Computed values

Task: estimate the PET-OMat-S (machine-learned potential) result for AlBNP [P3m1, no. 156].
Answer: volume per atom 11.6 Å³ per atom